Simulation summary

We ran DFT-PBEsol on tetragonal LaCoIn₅ in P4/mmm and found that its resistivity from phonons at 300 K (in the basal plane) is 11.92 μΩ cm, its resistivity from phonons at 300 K (along c) is 19.97 μΩ cm, its electron-phonon coupling constant λ is 0.209 and its electrons' mean free path at 300 K is 13.60 nm.
We ran DFT-PBEsol on Zr3PtAl3Si2 in P-62m (remark: doubtful) and found that its resistivity from phonons at 300 K (in the basal plane) is 164.1 μΩ cm, its resistivity from phonons at 300 K (along c) is 274.5 μΩ cm, its electron-phonon coupling constant λ is 1.640 and its electrons' mean free path at 300 K is 1.280 nm.
We ran DFT-r2SCAN on trigonal HfMoGaC in P3̄m1 and found that its resistivity from phonons at 300 K (in the basal plane) is 28.68 μΩ cm, its resistivity from phonons at 300 K (along c) is 114.7 μΩ cm, its electron-phonon coupling constant λ is 0.472 and its electrons' mean free path at 300 K is 6.327 nm.
We ran DFT-PBEsol on tetragonal ZrPS in P4/nmm and found that its resistivity from phonons at 300 K (in the basal plane) is 23.05 μΩ cm, its resistivity from phonons at 300 K (along c) is 120.8 μΩ cm, its electron-phonon coupling constant λ is 0.571 and its electrons' mean free path at 300 K is 4.780 nm.
When trigonal Ti₃V₃Al₂C₄ in P3̄m1 is calculated with DFT-r2SCAN, the resistivity from phonons at 300 K (in the basal plane) is 17.71 μΩ cm, the resistivity from phonons at 300 K (along c) is 127.3 μΩ cm, the electron-phonon coupling constant λ is 0.200 and the electrons' mean free path at 300 K is 10.14 nm.
We ran DFT-PBEsol on AgCu2 in I4/mmm and found that its resistivity from phonons at 300 K (in the basal plane) is 2.402 μΩ cm, its resistivity from phonons at 300 K (along c) is 2.412 μΩ cm, its electron-phonon coupling constant λ is 0.150 and its electrons' mean free path at 300 K is 33.04 nm.
We ran DFT-r2SCAN on tetragonal W₂TaAl in P4₂/mmc and found that its resistivity from phonons at 300 K (in the basal plane) is 61.04 μΩ cm, its resistivity from phonons at 300 K (along c) is 46.62 μΩ cm, its electron-phonon coupling constant λ is 0.373 and its electrons' mean free path at 300 K is 6.306 nm.
We ran DFT-r2SCAN on BaAuZnIn in R3m and found that its resistivity from phonons at 300 K (in the basal plane) is 48.41 μΩ cm, its resistivity from phonons at 300 K (along c) is 158.5 μΩ cm, its electron-phonon coupling constant λ is 1.026 and its electrons' mean free path at 300 K is 3.647 nm.
When rhombohedral MgLaCu₂ in R3̄m is calculated with DFT-r2SCAN, the resistivity from phonons at 300 K (in the basal plane) is 20.63 μΩ cm, the resistivity from phonons at 300 K (along c) is 62.03 μΩ cm, the electron-phonon coupling constant λ is 0.528 and the electrons' mean free path at 300 K is 4.906 nm.
When tetragonal PtAu in P4/mmm (1/1 SL) is calculated with DFT-PBEsol, the resistivity from phonons at 300 K (in the basal plane) is 5.384 μΩ cm, the resistivity from phonons at 300 K (along c) is 5.376 μΩ cm, the electron-phonon coupling constant λ is 0.256 and the electrons' mean free path at 300 K is 17.29 nm. Experiment gives Au0.5Pt0.5 (alloy) a resistivity of 43.5 μΩ cm (quenched single-phase solid solution, approximate maximum near 50% Au).
When hexagonal Sc₂O in P6₃mc is calculated with DFT-PBEsol, the resistivity from phonons at 300 K (in the basal plane) is 87.35 μΩ cm, the resistivity from phonons at 300 K (along c) is 110.0 μΩ cm, the electron-phonon coupling constant λ is 0.750 and the electrons' mean free path at 300 K is 1.789 nm.
We ran DFT-r2SCAN on tetragonal ordered Hf₁.₅Zr₀.₅Pd in P4mm and found that its resistivity from phonons at 300 K (in the basal plane) is 18.55 μΩ cm, its resistivity from phonons at 300 K (along c) is 27.97 μΩ cm, its electron-phonon coupling constant λ is 0.398 and its electrons' mean free path at 300 K is 7.446 nm.
When Rh2AgZn3 in P4/mmm is calculated with DFT-r2SCAN, the resistivity from phonons at 300 K (in the basal plane) is 5.416 μΩ cm, the resistivity from phonons at 300 K (along c) is 7.708 μΩ cm, the electron-phonon coupling constant λ is 0.143 and the electrons' mean free path at 300 K is 26.06 nm.
When hexagonal LaCuP in P6₃/mmc (in the LaRhP lattice) is calculated with DFT-r2SCAN, the resistivity from phonons at 300 K (in the basal plane) is 55.23 μΩ cm, the resistivity from phonons at 300 K (along c) is 123.8 μΩ cm, the electron-phonon coupling constant λ is 0.556 and the electrons' mean free path at 300 K is 2.505 nm.
We ran DFT-PBEsol on tetragonal SrCa₂Cu in P4mm (in the SrCa₂Au lattice) and found that its resistivity from phonons at 300 K (in the basal plane) is 23.03 μΩ cm, its resistivity from phonons at 300 K (along c) is 20.94 μΩ cm, its electron-phonon coupling constant λ is 0.241 and its electrons' mean free path at 300 K is 10.45 nm.
When trigonal Y₃Ag₂Al in P3̄m1 is calculated with DFT-r2SCAN, the resistivity from phonons at 300 K (in the basal plane) is 51.19 μΩ cm, the resistivity from phonons at 300 K (along c) is 79.52 μΩ cm, the electron-phonon coupling constant λ is 0.486 and the electrons' mean free path at 300 K is 4.170 nm.
When hexagonal WPtCu in P6̄m2 is calculated with DFT-PBEsol (remark: doubtful: the k-mesh, or the interpolation on it, may be too coarse), the resistivity from phonons at 300 K (in the basal plane) is 20.34 μΩ cm, the resistivity from phonons at 300 K (along c) is 10.22 μΩ cm, the electron-phonon coupling constant λ is 0.332 and the electrons' mean free path at 300 K is 7.757 nm.
When ZrNi2Al in P63/mmc is calculated with DFT-r2SCAN, the resistivity from phonons at 300 K (in the basal plane) is 21.41 μΩ cm, the resistivity from phonons at 300 K (along c) is 29.05 μΩ cm, the electron-phonon coupling constant λ is 0.440 and the electrons' mean free path at 300 K is 4.964 nm.
When tetragonal Ti₂W₂N₃ in I4/mmm is calculated with DFT-r2SCAN, the resistivity from phonons at 300 K (in the basal plane) is 23.10 μΩ cm, the resistivity from phonons at 300 K (along c) is 19.70 μΩ cm, the electron-phonon coupling constant λ is 0.620 and the electrons' mean free path at 300 K is 4.838 nm.
When tetragonal Y₂LaInO in P4/mmm (in the Y₂ScInO lattice) is calculated with DFT-PBEsol, the resistivity from phonons at 300 K (in the basal plane) is 20.29 μΩ cm, the electron-phonon coupling constant λ is 0.340 and the electrons' mean free path at 300 K is 7.566 nm.
We ran DFT-r2SCAN on BaIrAs2 in R-3m and found that its resistivity from phonons at 300 K (in the basal plane) is 36.33 μΩ cm, its resistivity from phonons at 300 K (along c) is 85.34 μΩ cm, its electron-phonon coupling constant λ is 0.573 and its electrons' mean free path at 300 K is 4.541 nm.
We ran DFT-r2SCAN on tetragonal Mo₅RhAl₂ in P4̄m2 and found that its resistivity from phonons at 300 K (in the basal plane) is 37.86 μΩ cm, its resistivity from phonons at 300 K (along c) is 43.43 μΩ cm, its electron-phonon coupling constant λ is 0.620 and its electrons' mean free path at 300 K is 3.476 nm.
We ran DFT-r2SCAN on tetragonal Sc₂RuPd in P4/mmm and found that its resistivity from phonons at 300 K (in the basal plane) is 7.528 μΩ cm, its resistivity from phonons at 300 K (along c) is 3.925 μΩ cm, its electron-phonon coupling constant λ is 0.087 and its electrons' mean free path at 300 K is 38.58 nm.
We ran DFT-r2SCAN on Y2SiSe in P4/mmm and found that its resistivity from phonons at 300 K (in the basal plane) is 20.56 μΩ cm, its resistivity from phonons at 300 K (along c) is 20.63 μΩ cm, its electron-phonon coupling constant λ is 0.128 and its electrons' mean free path at 300 K is 21.10 nm.
When tetragonal Nb₂Ge₃ in I4/mmm (in the W₂Ge₃ lattice) is calculated with DFT-PBEsol, the resistivity from phonons at 300 K (in the basal plane) is 56.33 μΩ cm, the resistivity from phonons at 300 K (along c) is 25.10 μΩ cm, the electron-phonon coupling constant λ is 0.626 and the electrons' mean free path at 300 K is 4.207 nm.
When hexagonal HfAlB₄ in P6/mmm (2/2 SL) is calculated with DFT-PBEsol, the resistivity from phonons at 300 K (in the basal plane) is 9.468 μΩ cm, the resistivity from phonons at 300 K (along c) is 16.75 μΩ cm, the electron-phonon coupling constant λ is 0.341 and the electrons' mean free path at 300 K is 15.75 nm.
We ran DFT-r2SCAN on trigonal Sc₃GeTe₂ in P3̄m1 (in the Y₃GeTe₂ lattice) and found that its resistivity from phonons at 300 K (in the basal plane) is 59.53 μΩ cm, its resistivity from phonons at 300 K (along c) is 70.92 μΩ cm, its electron-phonon coupling constant λ is 0.349 and its electrons' mean free path at 300 K is 4.204 nm.
We ran DFT-PBEsol on hexagonal SrZn₃Ag₂ in P6/mmm (in the SrAu₃Ag₂ lattice) and found that its resistivity from phonons at 300 K (in the basal plane) is 19.35 μΩ cm, its resistivity from phonons at 300 K (along c) is 12.88 μΩ cm, its electron-phonon coupling constant λ is 0.588 and its electrons' mean free path at 300 K is 7.279 nm.
We ran DFT-r2SCAN on Ta2NbWC3 in R3m and found that its resistivity from phonons at 300 K (in the basal plane) is 37.56 μΩ cm, its resistivity from phonons at 300 K (along c) is 62.31 μΩ cm, its electron-phonon coupling constant λ is 0.523 and its electrons' mean free path at 300 K is 4.041 nm.
We ran DFT-r2SCAN on tetragonal Au₂AgZn in P4/mmm and found that its resistivity from phonons at 300 K (in the basal plane) is 5.029 μΩ cm, its resistivity from phonons at 300 K (along c) is 6.257 μΩ cm, its electron-phonon coupling constant λ is 0.339 and its electrons' mean free path at 300 K is 17.81 nm.
When tetragonal RhIr₂Al₃ in P4/mmm (in the RhNi₂Al₃ lattice) is calculated with DFT-PBEsol, the resistivity from phonons at 300 K (in the basal plane) is 4.327 μΩ cm, the resistivity from phonons at 300 K (along c) is 3.932 μΩ cm, the electron-phonon coupling constant λ is 0.124 and the electrons' mean free path at 300 K is 89.57 nm.
We ran DFT-r2SCAN on tetragonal Pt₂Sn in I4/mmm and found that its resistivity from phonons at 300 K (in the basal plane) is 5.436 μΩ cm, its resistivity from phonons at 300 K (along c) is 3.588 μΩ cm, its electron-phonon coupling constant λ is 0.241 and its electrons' mean free path at 300 K is 22.04 nm.